* Nb12Cs5O32 [Cm]: r²SCAN density 4.62 g/cm³, energy above competing phases 30 meV/atom, cohesive energy 6.32 eV/atom, states at Fermi level 0.10 per eV per atom
* W2NbTa [Fm-3m]: r²SCAN density 15.85 g/cm³, energy above competing phases 24 meV/atom, cohesive energy 7.65 eV/atom, states at Fermi level 0.71 per eV per atom
* WTiC2 [R-3m]: r²SCAN density 10.42 g/cm³, cohesive energy 7.47 eV/atom, states at Fermi level 0.285 per eV per atom
* Ta2SbO6F3 [I222]: r²SCAN density 5.87 g/cm³, energy above competing phases 31 meV/atom, cohesive energy 5.91 eV/atom
* B2O3 [P-6]: r²SCAN density 1.63 g/cm³, energy above competing phases 38 meV/atom, cohesive energy 6.69 eV/atom; vs expt.: B2O3 (amorphous): density = 1812 kg/m³ (298 K); B2O3 (phase not stated): cohesive energy = 3145.7 kJ/mol (298 K, standard enthalpy of atomisation)
* VO [Pmmn]: r²SCAN density 5.72 g/cm³, energy above competing phases 35 meV/atom, cohesive energy 5.98 eV/atom; vs expt.: VO (Fm-3m): density = 5.55 g/cm³ (298 K); VO (cubic, Fm-3m): cohesive energy = 6.1555 eV per atom (0 K)
* Li4Hg2Al2SiS9 [C2]: r²SCAN density 3.52 g/cm³, energy above competing phases 33 meV/atom, cohesive energy 3.63 eV/atom
* LaCaSbO [P4/nmm]: r²SCAN+rVV10 density 5.39 g/cm³, energy above competing phases 17 meV/atom, cohesive energy 5.40 eV/atom, states at Fermi level 0.01 per eV per atom
* Mn2MgO4 [I41/amd]: r²SCAN density 4.33 g/cm³, energy above competing phases -4 meV/atom, cohesive energy 5.15 eV/atom
* ZnBe8Cu3 [R3m]: r²SCAN density 5.02 g/cm³, energy above competing phases -11 meV/atom, cohesive energy 3.76 eV/atom, states at Fermi level 0.11 per eV per atom
* B2TeO6 [P-1]: r²SCAN+D4 density 4.24 g/cm³, energy above competing phases 38 meV/atom
* Pd8AgCs15I16Cl32 [Cm]: HSEsol density 4.31 g/cm³, energy above competing phases 12 meV/atom
* GaAg14Li3Br18 [P31m]: r²SCAN+D4 density 5.07 g/cm³, energy above competing phases 102 meV/atom
* AlIn2MgSb3Te [P1]: r²SCAN+rVV10 density 4.86 g/cm³, cohesive energy 3.05 eV/atom
* InYTe2 [R-3m]: r²SCAN+rVV10 density 5.70 g/cm³, energy above competing phases 17 meV/atom, cohesive energy 4.13 eV/atom, states at Fermi level 0.01 per eV per atom
* Lu4Sr2Si9CN16 [Cm], spin polarisation off: r²SCAN density 5.74 g/cm³, cohesive energy 6.03 eV/atom
* PbTi2N [P63/mmc]: OFR2 density 8.80 g/cm³, states at Fermi level 0.58 per eV per atom
* Zn23GeMo8N32 [P1], no spin: r²SCANh density 5.96 g/cm³
* HfPd2Au [I4/mmm]: r²SCAN density 14.82 g/cm³, energy above competing phases 3 meV/atom, cohesive energy 5.26 eV/atom, states at Fermi level 0.30 per eV per atom
* Zr3Ir3SiP2 [Pnma]: r²SCAN density 11.14 g/cm³, energy above competing phases -10 meV/atom, cohesive energy 6.79 eV/atom, states at Fermi level 0.39 per eV per atom
* SrLaAlO4 [I4mm]: r²SCAN density 5.94 g/cm³, energy above competing phases 5 meV/atom, cohesive energy 6.40 eV/atom; vs expt.: SrLaAlO4 (tetragonal, I4/mmm): density = 5.93 g/cm³
* Ba2Ta7O9S [I4mm]: r²SCAN density 10.24 g/cm³, energy above competing phases 55 meV/atom, cohesive energy 7.11 eV/atom, states at Fermi level 0.15 per eV per atom
* SiO2 [I4/mmm]: r²SCAN density 1.64 g/cm³, energy above competing phases 21 meV/atom, cohesive energy 6.45 eV/atom; vs expt.: SiO2 (phase not stated): density = 2.65 g/cm³ (crystalline), cohesive energy = 1864.9 kJ/mol, or 6.4428 eV per atom (enthalpy of atomisation at 298 K)
* InGaAs2 [I-42d]: r²SCAN density 5.45 g/cm³, energy above competing phases 9 meV/atom, cohesive energy 3.16 eV/atom